LaCe2PbSn6 (Cmmm, No. 65) was studied in r2SCAN meta-GGA, where its ΔE_f equals -0.62 eV per atom.
AgZnGa4 (P2/c, No. 13) was studied in r2SCAN meta-GGA, where its ΔE_f equals 0.10 eV per atom.
Bi5O2S5 (C2/m, No. 12) was studied in r2SCAN meta-GGA, where its ΔE_f equals -0.54 eV per atom.
Within r2SCAN meta-GGA, LuNi4Au (F-43m, No. 216) is found to have a ΔE_f of -0.38 eV per atom.
Within r2SCAN meta-GGA, Gd4RhIn (F-43m) is found to have a ΔE_f of -0.55 eV per atom.
Sc2Mn2Ge2C (I4/mmm, No. 139) was studied in r2SCAN meta-GGA, where its ΔE_f equals -0.61 eV per atom.
Within r2SCAN meta-GGA, ordered W0.875Mo0.125 (R-3m, No. 166) is found to have a ΔE_f of 0.00 eV per atom.
Within r2SCAN meta-GGA, Y(HSO4)3·H2O (P-1) is found to have a ΔE_f of -1.63 eV per atom.